Compound, Space group, Functional, Result
tellurium, R3̄, r2SCAN+rVV10, occupation n_5s per Te atom 1.9; occupied Te 5s band center relative to the valence band maximum -11.23 eV; occupation n_5p per Te atom 4.0; occupied Te 5p band center relative to the valence band maximum -2.90 eV
BiP₂O₇, P2₁/c, DFT-r2SCAN, occupation n_2p per O atom 5.0; occupied O 2p band center relative to the Fermi level -3.51 eV
RaHfAs2, R-3m, r2SCAN+rVV10, occupation n_5d per Hf atom 2.7; occupation n_4s per As atom 1.7; occupied As 4s band center relative to the Fermi level -10.28 eV; occupation n_4p per As atom 4.3; occupied As 4p band center relative to the Fermi level -2.29 eV
ScCoIr₂B₂, Cmmm, DFT-r2SCAN, occupation n_2p per B atom 2.6; occupied B 2p band center relative to the Fermi level -5.00 eV
Hg₅In₂Se₈, I4̄m2, r2SCAN+rVV10, occupation n_5d per Hg atom 9.9; occupied Hg 5d band center relative to the valence band maximum -6.45 eV; occupation n_5s per In atom 1.0; occupied In 5s band center relative to the valence band maximum -6.11 eV; occupation n_5p per In atom 1.6; occupation n_4p per Se atom 4.8
Y₂Sc₂Sn₂O, I4/mmm, DFT-r2SCAN, occupation n_4d per Y atom 2.0; occupied Y 4d band center relative to the Fermi level -2.25 eV; occupation n_3d per Sc atom 1.7; occupied Sc 3d band center relative to the Fermi level -2.77 eV; occupation n_5s per Sn atom 1.3; occupied Sn 5s band center relative to the Fermi level -7.96 eV
Sr₂Ir₄GaSn₃, P4̄m2, DFT-r2SCAN, occupation n_5s per Sn atom 1.4; occupied Sn 5s band center relative to the Fermi level -8.11 eV; occupation n_5p per Sn atom 2.8; occupied Sn 5p band center relative to the Fermi level -3.53 eV
CaMo₆Se₄S₄, P1, DFT-r2SCAN, occupation n_4d per Mo atom 5.2; occupied Mo 4d band center relative to the Fermi level -2.55 eV; occupation n_4p per Se atom 4.5; occupied Se 4p band center relative to the Fermi level -3.42 eV; occupation n_3p per S atom 4.6; occupied S 3p band center relative to the Fermi level -3.71 eV